Simulation summary

Compound  Space group  Theory  Local magnetic moment on F [μB]
Cs2NaCaF6  Fm-3m, #225  r2SCAN  0.16